Formula	Symmetry	Functional	Ratio of absorption cross-section to particle volume for a small sphere suspended in water at wavelengths of 400 to 700 nm [μm²/μm³]	Ratio of absorption cross-section to particle volume for a small sphere suspended in water at wavelengths of 700 to 1350 nm [μm²/μm³]
La2PdAs	Cmcm, orthorhombic	r2SCAN+rVV10	16	7.7